DFT results

SevenNet-0 (machine-learned potential) run on B₂CaSe₆Y in R3̄ (remark: without LO-TO splitting) finished: maximum zone-center phonon frequency (no LO-TO splitting) = 685 cm^-1
DFT (r2SCAN) run on Al₅Ru₃Ti in Imm2, P = 7.5 GPa finished: lattice constant a = 4.126 Å, b-axis lattice constant = 12.02 Å, c lattice constant = 5.774 Å, theoretical density = 5.636 g/cc, average distance from each atom to its closest neighbor = 2.472 Å, shortest bond length from Ti to its first coordination sphere = 2.449 Å
DFT-PBEsol run on GaO₄V in Cmcm, -1.5% strain applied along the [100] axis finished: V/N = 11.5 Å^3/atom
MACE-MPA-0 (machine-learned potential) run on AuCoS₂ in C2/c finished: bulk elastic modulus = 90 GPa
MACE-MPA-0+D3(BJ) (machine-learned potential) run on Hg₂InLiS₄ in Pmn2₁ finished: V/N = 24.0 Å^3/atom
DFT-PBEsol run on MnRh in Pm3̄m finished: total magnetic moment per atom = 2.03 μ_B/atom
HSE06+BSE run on HfPtSSe₃ in Cm finished: median optical transition energy = 3.358 eV
DFT (r2SCAN) run on Co₅Hf₆Mo in Immm finished: total magnetic moment per atom = 0.29 μ_B/atom
hybrid DFT (HSE06) run on Ca₄O₁₀Sn₃ in I4/mmm finished: calculated minimum direct energy gap = 4.359 eV
DFT (r2SCAN) run on Au₅NaZn in I4̄m2 finished: V/N = 18.4 Å^3/atom
PBEsol0 run on Pb2SnS3 in Amm2, -1.5% uniaxial strain along [001] finished: calculated minimum direct energy gap = 1.709 eV
MACE-MPA-0 (machine-learned potential) run on AgCo₂Mg₆ in P3̄m1 finished: formation energy from the elements = 0.09 eV/atom
SG4 run on MgZrBi in P4/nmm finished: elastic tensor component C33 = 143.3 GPa, elastic tensor component C44 = 22.06 GPa, VRH Poisson's ratio = 0.292, polycrystalline longitudinal sound velocity = 3.840 km s⁻¹, aggregate shear-wave velocity VS = 2.080 km s⁻¹, Debye temperature (elastic) = 240.1 K
r2SCAN+rVV10 run on C10H14O4Pt in P-1 finished: calculated minimum direct energy gap = 2.689 eV
DFT-PBEsol run on CdPbSnTe₃ in P3m1 finished: density of states within about 0.2 eV of the Fermi energy = 0.103 states/eV per atom
DFT (r2SCAN) run on Ba₂GeO₂S₂ in P2₁/m finished: lattice constant a = 6.651 Å, b-axis lattice constant = 6.208 Å, c lattice constant = 8.016 Å, theoretical density = 4.675 g/cc, average distance from each atom to its closest neighbor = 2.176 Å, β angle of the conventional unit cell = 107.9 deg
DFT (r2SCAN) run on GePdS in Pca2₁, +1.5% biaxial strain in (010), no Poisson relaxation finished: median optical transition energy = 2.200 eV, energy relative to the unstrained structure = 6.619 meV atom⁻¹, mean in-plane stress (negative in compression) = 4.116 GPa
hybrid DFT (HSE06) run on Cu₂Pt₃ in R3̄m, P = 20 GPa finished: V/N = 13.0 Å^3/atom
HSE12s run on Nb2Co5NiAl4 in I4/mmm finished: density of states within about 0.4 eV of the Fermi energy = 0.291 states/eV per atom
SevenNet-l3i5 (machine-learned potential) run on Cu₁₄MnSn in P4/mmm finished: V/N = 12.7 Å^3/atom
SOGGA run on InLaSe₂TeZn in Pm (remark: doubtful: it includes the strain energy of another functional's geometry) finished: formation energy from the elements = -0.88 eV/atom
DFT-PBEsol run on FeLa₂O₆Rh in R3̄ finished: photon energy at which the absorption coefficient reaches 10 μm⁻¹ = 0.764 eV, 589 nm reflectivity = 32.38 %, optical constant n at 589 nm = 3.563, optical extinction coefficient at a wavelength of 589 nm = 0.505, optical constant n at 193 nm = 2.154, optical extinction coefficient at a wavelength of 193 nm = 1.389
PBEsol+DMFT run on Nb3B2 in P4/mbm finished: largest long-lived d-shell local moment in the paramagnetic state = 0.054 μB, max. instantaneous d moment = 1.694 μB, mass enhancement m*/m = 1.067
PET-OMat-S (machine-learned potential) run on NiRu₃ in P4/mmm finished: formation energy from the elements = 0.15 eV/atom